Compound  Symmetry  Method  Result
PuHBrCl  R3m  HSE  theoretical minimum direct band gap 3.22 eV
Rb2CaPu3O12  C2  r²SCAN  theoretical minimum direct band gap 1.07 eV; theoretical SOC-corrected band gap 0.76 eV